Q: What does DFT (PBEsol) give for Ta2Co (space group I4/mcm, #140) (r2SCAN-relaxed structure)?
A: The resistivity–mean free path product for transport along a, constant-λ approximation is 12.4 ×10⁻¹⁶ Ω m², the ρ₀λ product along c (constant mean free path approximation) is 12.3 ×10⁻¹⁶ Ω m² and the resistivity-mean free path product ρλ in the constant-λ approximation (from the orientationally averaged conductivity) is 12.4 ×10⁻¹⁶ Ω m².

Task: estimate the RPBE ΔSCF on r2SCAN+rVV10 geometries result for a surface Si atom (bonded to 4 Ni and Si, and to O of the adsorbate; 0.1 Å above the adsorbate-free surface's top heavy atom; one of 2 alike) beside reacted O2 (split into 2 × O (on Si)) on clean NiSi(010) (Pnma setting, b the shortest axis) (surface concentration Γ = 0.89 nm⁻²) (remark: its lab check passed, but had no case like this; the thin slab distorts; the surface is metastable, as it has a lower form; other products may be lower).
Answer: Si 2p3/2 core-level binding energy relative to E_F (calibrated against one experimental peak) 99.89 eV and Si 2p3/2 binding energy shift relative to the substrate peak 0.21 eV

Task: estimate the r2SCAN+rVV10 result for the band of the torsion of OH bonded to Ga (one mode per cell) at the reacting site after the step H2O(g) → OH* + H* (at two bonded surface atoms (bare Ga and bare N)) on clean GaN(10-10) (computational cell 1.3 nm² in area) (remark: not checked against measurements; the product may have lower forms).
Answer: out-of-plane IR intensity per cell 0.0 km/mol

Task: estimate the RPBE//r2SCAN+rVV10 result for the removal of one surface atom as MgCl2(g) on MgO(100), bare before modification, with each of 5.7 O per nm² replaced by 2 Cl (periodic surface cell, 1.41 nm² in area) (remark: not checked against measurements; a rebuilt layer, which a real surface needn't reach; an upper bound).
Answer: removal energy at the easiest site found, with any ligands taken from the surface 1.68 eV